Simulation summary

When TiSnPtS6 (P3m1) (+1.8% shear strain between [1-100] and [11-20]) is calculated with optB88-vdW (remark: doubtful: the cells may differ in a second way, such as a distortion that only some of them made, so their differences needn't come from the stated change), the energy relative to the unstrained cell is 1.036 meV/atom.
When MnMoN₂ (P6₃/mmc, no. 194) is calculated with SevenNet-0 (machine-learned potential) (remark: not the ground state), the volume is 9.9 Å³/atom.
When Ag₂CuAsS₄ (I4̄, no. 82) is calculated with DFT-PBEsol, the volume is 20.3 Å³/atom.
When LiBSe₂ (I4̄2d, no. 122) is calculated with DFT-PBEsol, the lowest optical phonon at the zone centre (negative if imaginary) is 85.08 cm⁻¹, the mean electronic relative permittivity is 6.404, the long-wavelength refractive index (mean over directions) is 2.530 and the birefringence (extraordinary less ordinary index) is 0.008.
When Ti₂VC₃ (P3̄m1, no. 164) is calculated with DFT-PBEsol, the density of states within about 0.2 eV of the Fermi level is 0.334 states/eV per atom, the shear modulus (Hill average) is 209.9 GPa, the Young's modulus (Hill average) is 506.6 GPa, the elastic constant C11 is 561.5 GPa, the elastic constant C12 is 141.3 GPa and the elastic constant C13 is 160.1 GPa.
When W₃N (P6₃22, no. 182) is calculated with DFT-r2SCAN, the lattice constant a is 5.077 Å, the lattice constant c is 4.737 Å, the density is 17.77 g/cm³ and the mean distance to the nearest neighbour is 2.093 Å.
When β-cristobalite silica (I4̄2d, no. 122) (+4.5% shear deformation between [110] and [001]) is calculated with TPSS, the energy relative to the unstrained cell is 2.730 meV/atom and the shear stress is 1.346 GPa.
We ran DFT-r2SCAN on D022 titanium trialuminide and found that its density of states within about 0.2 eV of the Fermi level is 0.413 states/eV per atom and its mean Fermi velocity is 4.949 10⁵ m/s.